Computed values

crystal, space group, case, method, remark, defect formation energy [eV]
tetragonal WSi2, -, "neutral vacancy on the W sublattice (VW), Si-rich limit, 27-atom supercell", PET-OMAD-S (machine-learned potential), -, 2.09
AlBi2ScO6, #146, "neutral vacancy on the O sublattice (VO) (next to 1 Al), 30-atom cell, μ_i = μ_i(pure element)", MACE-MPA-0 (machine-learned potential), -, 4.55
CuO, #131, "neutral vacancy on the O sublattice (VO), Cu-rich limit, 32-atom supercell", PBEsol, -, 0.86
Si2GeN4, #1, "neutral native Ge interstitial (Ge_i), 28-atom cell, μ_i = μ_i(pure element)", PBEsol, -, 4.28
InBAl2Sb4, #25, "neutral Sb-on-Al antisite (SbAl), 32-atom cell, μ_i = μ_i(pure element)", revPBE+D3(BJ), doubtful: it includes the strain energy of another functional's geometry, 1.74
Ni4Al3Sn, Im-3m, "neutral Al-on-Ni antisite, 32-atom cell, from the pure elements", LAK, doubtful: it includes the strain energy of another functional's geometry, 1.96
HfTiSi2O8, I-4m2, "neutral Ti-on-Si antisite (site 1 of 2), 36-atom cell, from the pure elements", PBEsol, -, 0.06
BN, -, "neutral vacancy on the N sublattice (VN) in a sheet, N-rich limit, 32-atom supercell", MS2, doubtful: it includes the strain energy of another functional's geometry, 8.17
PbCdNa2, #216, "neutral vacancy on the Cd sublattice (VCd), 32-atom cell, μ_i = μ_i(pure element)", PET-MAD-S 1.6 (machine-learned potential), -, 0.55
Pd2CoRuSi8, #10, "neutral Co-on-Pd antisite (CoPd) (site 1 of 2), 24-atom cell, μ_i = μ_i(pure element)", PET-OMat-S (machine-learned potential), doubtful: it relaxed to a cell whose proportions differ from the given one's by over 8%, -0.04
alpha-PbO2-type GeO2, -, "neutral vacancy on the O sublattice (VO), Ge-rich limit, 24-atom supercell", PBEsol, -, 1.83
RuCuAl4, R-3m, "neutral Cu vacancy, 24-atom cell, from the pure elements", PET-MAD-S 1.6 (machine-learned potential), -, 1.27
Au2S3I, #166, "neutral vacancy on the Au sublattice (VAu) (6-fold site), 24-atom cell, μ_i = μ_i(pure element)", PET-MAD-S 1.6 (machine-learned potential), -, -0.27
cotunnite-type CaH2, #62, "neutral interstitial F (F_i), Ca-rich limit, 24-atom supercell", r2SCAN, -, -3.39
MgZn2O3, P3m1, "neutral O vacancy (site 6 of 6), 48-atom cell, from the pure elements", PBE+D3, doubtful: it includes the strain energy of another functional's geometry, 4.36
Al2SbBi, #6, "neutral Sb-on-Al antisite (SbAl) (site 6 of 6), 24-atom cell, μ_i = μ_i(pure element)", PET-OMAD-S (machine-learned potential), -, 0.78
InAs, -, "neutral vacancy on the As sublattice (VAs), In-rich limit, 32-atom supercell", PBEsol, -, 2.20
Sn4SSeTe2, P2/m, "neutral S vacancy, under -1.5% of biaxial strain in the (001) plane (on the ordered crystal's own axes), 32-atom cell, from the pure elements", PBE, -, 1.83
ordered AlP0.5As0.5, #160, "neutral Al-on-P antisite (AlP), in-plane biaxial strain of +4.5%, (0001) orientation (pseudocubic {111}), 28-atom simulation cell, elemental phases as reference", PBEsol+D3(BJ), doubtful: it includes the strain energy of another functional's geometry, 3.41
ordered Ga0.5Al0.5, #6, "neutral vacancy on the Ga sublattice (VGa) (next to 5 Al and 7 Ga), Ga-rich limit, 32-atom supercell", PBE+D3, doubtful: it includes the strain energy of another functional's geometry, 0.18
alpha-Sn, #227, "neutral interstitial O (O_i), 32-atom cell, μ_i = μ_i(pure element)", MACE-MPA-0 (machine-learned potential), -, -1.51
ordered Ge0.25Si0.75, #31, "neutral vacancy on the Ge sublattice (VGe), Si-rich limit, 32-atom supercell", PBEsol, -, 3.49
AlIn2N3, #36, "neutral interstitial H (H_i), 24-atom cell, μ_i = μ_i(pure element)", PBE, -, 1.40
Ga8Se5S3, P3m1, "neutral S vacancy (site 1 of 3), 48-atom cell, from the pure elements", MACE-MPA-0+D3(BJ) (machine-learned potential), -, 3.08
ordered Hf0.25Zr0.25Ti0.5O2, #82, "neutral vacancy on the O sublattice (VO) (site 2 of 2), 24-atom cell, μ_i = μ_i(pure element)", PBEsol, doubtful: it includes the strain energy of another functional's geometry, 5.95
ordered Ge0.5Si0.5O2, #65, "neutral vacancy on the Si sublattice (VSi), 24-atom cell, μ_i = μ_i(pure element)", vdW-DF-cx, doubtful: it includes the strain energy of another functional's geometry, 14.01
ordered Al0.75Ga0.25P, #215, "neutral vacancy on the P sublattice (VP), 32-atom cell, μ_i = μ_i(pure element)", PBEsol, doubtful, 3.98
NbGe2, #153, "neutral vacancy on the Ge sublattice (VGe), Ge-rich limit, 27-atom supercell", PBE, -, 1.69
SiSn, Cm, "neutral O interstitial, 30-atom cell, Si-rich", MACE-MPA-0 (machine-learned potential), -, -3.69
Pt2Sn3, P63/mmc, "neutral Sn vacancy (6-fold site), 30-atom cell, Pt-rich", PBE, doubtful: it includes the strain energy of another functional's geometry, 0.87
RuO2, #136, "neutral vacancy on the O sublattice (VO), Ru-rich limit, 24-atom supercell", vdW-DF-cx, doubtful: it includes the strain energy of another functional's geometry, 2.30
LiGe2N3, Cmc21, "neutral Ge vacancy, 36-atom cell, from the pure elements", r2SCAN, -, 8.75